HISS run on (11-20) BiSrCsBr6 surface [No. 149], 3.8 Å film finished: E_vac − E_CBM = 3.7 eV
r2SCAN meta-GGA run on Al2In3N4As [No. 160] finished: density of electronic states g(E) within roughly 0.2 eV on either side of the Fermi level = 0.054 states/eV per atom
SOGGA run on Cu7CaO12 [No. 204] finished: density of electronic states g(E) within roughly 0.4 eV on either side of the Fermi level = 0.597 states/eV per atom
HSE06 hybrid DFT run on Zr4PN2 [No. 63], neutral interstitial B, 28-atom cell, from the pure elements (remark: doubtful: it includes the strain energy of another functional's geometry) finished: ΔE_f = 0.9 eV
HSE06 hybrid DFT run on CoTeBr [C2/m], sheet, 1 layer finished: calculated VBM–CBM gap = 1.9 eV
r²SCAN+SOC run on PtSeTe [No. 156] finished: density of electronic states g(E) within roughly 0.2 eV on either side of the Fermi level = 0.311 states/eV per atom, mean carrier speed at the Fermi energy = 5.085 10⁵ m/s
r2SCAN meta-GGA run on In3Ga2Te3Se2 [I4/mmm] finished: average volume per atom = 26 Å^3/atom
DFT (PBEsol) run on WV3Zr2 [No. 166], neutral vanadium on the W site, 24-atom cell finished: density of electronic states g(E) within roughly 0.4 eV on either side of the Fermi level = 1.523 states/eV per atom